First-principles data

TaAs (tantalum arsenide) (F-43m, #216) / PBE (remark: doubtful: it includes the strain energy of another functional's geometry) / energy relative to the I41md structure 1056 meV/atom
NbP (niobium phosphide) (P-6m2, #187) / RPBE (remark: doubtful: it includes the strain energy of another functional's geometry) / energy relative to the I41md structure 8.85 meV/atom
δ′-NbN (P63/mmc) / rSCAN (remark: doubtful: it includes the strain energy of another functional's geometry) / energy relative to the I41md structure 165.8 meV/atom